DFT results

## a-HfO$_{2}$ with 6.7 F/nm², top Hf atom (originally bonded to 5 F and 1 O) carrying 3 Br (the surface has 3 F fewer), 1.19 nm² supercell
r2SCAN+rVV10 results
remark: a state may be metastable; one patch of a glass that a learned potential made; the surface is metastable, as it has a lower form
Bader charge of the Hf atom: 2.63 e
Σq_Bader over the ligands: -1.88 e
outward displacement of the Hf atom: 0.26 Å
shortest Hf–surface bond length: 1.99 Å
no. of Hf-surface bonds left: 4